DFT (LDA) gives Rb2MgBr2Cl2 (I4/mmm) (on the lattice of Cs2MgBr2Cl2) an electron band mass of 0.34 m_0.

SOGGA gives Pb₂LaBiO₆ (C2/m) an electron band mass of 0.48 m_0.

vdW-DF3-opt2 predicts that ordered AlAs₀.₇₅Sb₀.₂₅ (I2₁2₁2₁) has an electron band mass of 0.34 m_0.

DFT (LDA) gives ordered In₀.₁₂₅Ga₀.₈₇₅Se₀.₈₇₅S₀.₁₂₅ (P3m1) an electron band mass of 0.11 m_0.

vdW-DF gives SrCaZnP₂ (Cmc2₁) an electron band mass of 0.34 m_0.

DFT (LDA) gives SeO₃ (Cmcm) (P = 4 GPa) (remark: doubtful: it relaxed to a cell whose proportions differ from the given one's by over 8%) an electron band mass of 0.45 m_0.

DFT (PBEsol) predicts that AlBN₂ (P4̄m2) ((110)-plane biaxial strain: -3%) has an electron band mass of 0.41 m_0.

DFT (r2SCAN) predicts that Sr₂SiCN₄ (C2/m) (biaxially strained by -2.4% in the (001) plane, cell otherwise fixed) has an electron band mass of 0.57 m_0.

r2SCAN+D3(BJ)-ATM predicts that C₄H₁₂F₄O₂Se₂Sn₂ (P1̄) (remark: doubtful) has an electron band mass of 1.61 m_0.

hybrid DFT (HSE06) gives RbMg3CdP3 (Pmm2) an electron band mass of 0.37 m_0.

r2SCAN+rVV10 gives rhombohedral BiFeO₃ (+1.8% shear deformation between [0001] and [112̄0]) an electron band mass of 3.10 m_0.

AM05 gives Na₂SiMoN₄ (I4̄) (biaxially strained by +4.5% in the (001) plane, cell otherwise fixed) an electron band mass of 1.18 m_0.

DFT (PBEsol) gives Cu4Al2InBS8 (C2) (-1% biaxial strain in the (001) plane) an electron band mass of 0.22 m_0.

DFT (LDA) predicts that SbSe2 (C2/m) (+2% biaxial strain in the (001) plane) (remark: doubtful) has an electron band mass of 0.19 m_0.

DFT (PBEsol) gives Li₂BeSiTe₄ (P1) ((001)-plane biaxial strain: +3%) (remark: doubtful) an electron band mass of 0.58 m_0.

optB88-vdW predicts that C₉H₁₁ClN₂O (P1̄) (P = 1.5 GPa) (remark: doubtful: the cell may not be fully relaxed) has an electron band mass of 4.93 m_0.